The etch step (*O)(*Si)(*SiCl)SiCl + HCl(g) → (*O)(*SiCl)SiCl2 + *SiH (HCl breaking the Si-Si back bond; O inserted in one of its back bonds) on Si(100)-2×1 with the dangling bond of every dimer atom saturated by one Cl (cell area 1.18 nm²) was studied in r2SCAN+rVV10, where its barrier ZPE correction (referenced to the adsorbed initial state) equals -0.07 eV, its zero-point correction to the barrier measured from the separated reactants equals -0.05 eV, its ΔZPE for reactant adsorption equals 0.02 eV and its ΔZPE of reaction, from isolated reactants to product equals 0.07 eV.